Hf3S4Se2 (P31m, trigonal), 2D sheet, 4-layer stack; HSE06+D3 (remark: doubtful); electron affinity (EA) 4.9 eV
ordered Rb0.5K0.5Br0.5I0.5 (110) (P4/mmm, tetragonal), 10.4 Å thick; LDA; electron affinity (EA) 2.1 eV
GaSiO3 (11-20) (P-31m, trigonal), 9.4 Å thick; MS-B86bl; electron affinity (EA) 3.6 eV
ordered HfS0.2Se1.6Te0.2 (Cm, monoclinic), 2D sheet, 2-layer stack; r2SCAN+rVV10; electron affinity (EA) 5.0 eV
RbSrCl3 (001) (Pnma, orthorhombic), 7.6 Å thick; r2SCAN+SOC; electron affinity (EA) 1.7 eV
Cd2Hg2SSe3 (P3m1), (11-20) surface, 10.7 Å film; HSE06; electron affinity (EA) 4.4 eV
ordered Sc0.8Ga0.2N (010) (Immm, orthorhombic), 8.9 Å thick; optPBE-vdW; electron affinity (EA) 3.5 eV
InSbSSe2 (P3m1, trigonal), 2D sheet, 2-layer stack; revTPSS (remark: doubtful); electron affinity (EA) 4.4 eV
Hf2N2Se (11-20) (P63/mmc, hexagonal), 5.4 Å thick; HISS; electron affinity (EA) 4.7 eV
SrAl2Te4, slab model of the (100) surface, ~12 Å thick, indexed on the ordered crystal's axes; r2SCAN; electron affinity (EA) 3.6 eV
InAl3N2As2 (P3m1), (11-20) surface, 5.5 Å film; HSE06; electron affinity (EA) 4.2 eV
In2Al2N3P (11-20) (P3m1, trigonal), 8.5 Å thick; r2SCAN; electron affinity (EA) 4.1 eV
Pb2HgS3 (100) (C2/m, monoclinic), 18.0 Å thick; LDA; electron affinity (EA) 4.2 eV
Ba2PI (11-20) (R-3m, rhombohedral), 7.0 Å thick; HSE06; electron affinity (EA) 2.0 eV
KLiCrO4 (100) (I-4, tetragonal), 13.8 Å thick; r2SCAN; electron affinity (EA) 3.6 eV
Ga2Se3 (C2/m), sheet, 1 layer; LDA; electron affinity (EA) 4.3 eV